amorphous Al$_2$O$_3$ with 7.2 OH per 100 Å² of surface, reaction O-H* + WCl5 → O-WCl4* + HCl at a full inhibitor layer of acetic acid (bound by AcOH + OH* → C2H3O2* + H2O; 5.4 per nm²), 1.11 nm² cell, gas at 10 Pa / transition-state theory on r2SCAN+rVV10 (remark: not checked against measurements; a surface atom is drawn up, over an unknown barrier; an unconfirmed saddle; one patch of a glass that a learned potential made; other bonds change too; the reference layer relaxed to a lower form; the slab has a lower form; with estimated vibrations) / log10 of net reaction events per site per second at 250 °C, disregarding competing reactions -16.2 / log10 of net reaction events per site per second at 400 °C, disregarding competing reactions -12.7 / log10 of net reaction events per site per second at 550 °C, disregarding competing reactions -10.5
Pca2₁ HfO$_2$ with 6.25% Mg on cation sites, compensated by vacancies on 3.12% of O sites, (001) film at 0% biaxial strain, one quasi-random Hf30Mg2O62 cell, single domain, axis 1 the long one and 3 along the polarization as counted from fluorite / LDA (remark: not checked against measurements) / d33,f (clamped film, out-of-plane) -2.22 pm/V
reaction Ti(N(CH3)2)(Cp)* → Ti(Cp)* + N(CH3)2* on Al-terminated γ-TiAl(110) / optB88-vdW//rev-vdW-DF2 (remark: the same calculation in rev-vdW-DF2 missed its lab check) / activation energy from the adsorbed reactant 0.97 eV
a-Al$_2$O$_3$-coated a-InGaZnO$_4$, In atom (bonded to 3 O at 2.06 to 2.19 Å and 1 N at 2.16 Å; bonded to the added N; 1.0 Å into the amorphous Al2O3 from the interface) at an O vacancy with added N (charge -1; 2.6 Å into the amorphous Al2O3 from the interface) in a stack / HSE06 ΔSCF (remark: atoms' shifts narrowly missed their lab check; one small model of the interface; includes a wider rearrangement of the stack) / In 3d BE shift vs. the same atom without the defect 0.22 eV
($\bar{1}$11) surface of β-ZrF$_4$, reaction Zr* + 4 F* + pyridine(g) → Zr vacancy + ZrF4(py)(g) (py = pyridine) at a top Zr atom (originally bonded to 6 F), 1.80 nm² cell / ωB97M-V//r2SCAN+rVV10 (remark: not checked against measurements) / overall reaction energy per atom removed 1.62 eV
bridged organosilica glass (SiCOH) with 25% CH$_2$ and 75% O bridges (simulated as Si$_{32}$C$_{16}$O$_{48}$H$_{32}$), reaction Si-C + HF → Si-F + H-C of one molecule with one Si-C bond, at one 1.86 Å bond picked as typical, with the attacked Si bonded to 2 O and 2 C, and the leaving C to 2 H and 2 Si at angles of 107°, 110° and 115° to the bond, at the transition state / r2SCAN+rVV10 (remark: the glass is a bond-switching model) / partial charge of the attacked silicon from Bader analysis 3.07 e / net Bader charge on the departing C -1.27 e / net atomic charge of the molecule's F from Bader analysis -0.80 e / atoms-in-molecules (AIM) net charge of the transferred hydrogen 0.39 e
SiCl$_4$/monolayer WS$_2$, freestanding, coverage 0.72 per nm², intact / r2SCAN+rVV10 / net charge of the adsorbed species by Bader partitioning -0.01 e / adsorption-induced vacuum level shift -0.05 eV
D023 Al3Zr(114) / 2.6 O atoms per nm² / D023 Al3Zr(114) junction, listed from the bottom up, close-packed rows parallel, the two leads aligned / RPBE (remark: the same calculation in r2SCAN missed its lab check; an idealized interface) / work of separation at the weakest cut 1.95 J/m2